Calculated properties

According to r²SCAN, triclinic AlCu2Pd4 (space group P1) has a plasma frequency ω_p of 4.51 eV, an rms electron group velocity at E_F of 5.85 ×10⁵ m/s, an electrical resistivity times electron MFP of 15.0 ×10⁻¹⁶ Ω m², a minimum unscreened plasma frequency of 3.99 eV, a highest plasma frequency ω_p in any direction of 4.80 eV and a ρλ product along the best axis of 13.1 ×10⁻¹⁶ Ω m². According to r²SCAN, orthorhombic Cu2Pu (space group Imma) has a cell volume per atom of 18 Å³/atom. At the r2SCAN+rVV10 level, monoclinic C14H18BrNO4S (space group P21) shows an average QTAIM charge of C of 0.19 e, an average QTAIM charge of H of 0.06 e, an average QTAIM charge of O of -1.28 e, an average QTAIM charge of N of -1.36 e, an average QTAIM charge of S of 3.07 e and an average QTAIM charge of Br of -0.21 e. According to r²SCAN, orthorhombic SnAuYb (space group Imm2) has an Yb 5d contribution to N(E_F) in states per eV per Yb atom of 0.15, an Yb 4f contribution to N(E_F) in states per eV per Yb atom of 1.51, an Au 5d contribution to N(E_F) in states per eV per Au atom of 0.040, a Sn 5s contribution to N(E_F) in states per eV per Sn atom of 0.010 and a Sn 5p contribution to N(E_F) in states per eV per Sn atom of 0.17. According to r²SCAN, orthorhombic Fe2Mg2Y5 (space group Cmce) has an Y 4d contribution to N(E_F) in states per eV per Y atom of 0.79 and a Fe 3d contribution to N(E_F) in states per eV per Fe atom of 0.51. At the r2SCAN+rVV10 level, monoclinic CaOHI (space group C2/m) shows an average QTAIM charge of Ca of 1.59 e, an average QTAIM charge of O of -1.37 e, an average QTAIM charge of H of 0.56 e and an average QTAIM charge of I of -0.78 e. At the r²SCAN level, tetragonal AlMo4V5 (space group P4/mmm) shows a cell volume per atom of 14 Å³/atom. At the r²SCAN level, hexagonal SnPtSc (space group P-62c) shows a nearest-neighbour bond length d(Pt–Sn) of 2.73 Å and a nearest-neighbour bond length d(Sc–Pt) of 2.85 Å. At the r2SCAN+rVV10 level, orthorhombic AuSO4 (space group Pbca) shows a nearest-neighbour bond length d(S–O) of 1.43 Å and a nearest-neighbour bond length d(Au–O) of 2.01 Å. At the r²SCAN level, monoclinic La2CaB10O19 (space group C2) shows a C44 of 24.4 GPa, a C55 of 59.8 GPa, a C66 of 79.8 GPa, a C15 of 17.1 GPa, a C25 of 14.7 GPa and a C35 of 29.4 GPa. At the HSE level, KUI2Br8 (space group P-1) shows a calculated VBM–CBM gap of 2.0 eV. According to r²SCAN, tetragonal AuAgZr2 (space group P4mm) has a ratio of absorption cross-section to particle volume for a small sphere suspended in water at wavelengths of 400 to 700 nm of 12 μm²/μm³ and a ratio of absorption cross-section to particle volume for a small sphere suspended in water at wavelengths of 700 to 1350 nm of 4.5 μm²/μm³.